DFT results

amorphous-phase InGaZnO4, In atom (bonded to 4 O; to 5 O without the defect; 2.74 Å from the defect) at an O vacancy (charge 0; the missing O was bonded to 2 In, 1 Ga and 1 Zn; nearest metals In at 1.8 Å, Zn at 1.9 Å, Ga at 2.2 Å, In at 2.7 Å and Zn at 3.2 Å); r2SCAN (remark: not checked against measurements; a learned potential made the glass; with the core hole its sign may differ); initial-state In 1s binding-energy shift (relative to its element's mean in the defect-free film): -0.08 eV; initial-state In 1s binding-energy shift (relative to the same atom without the defect): 0.33 eV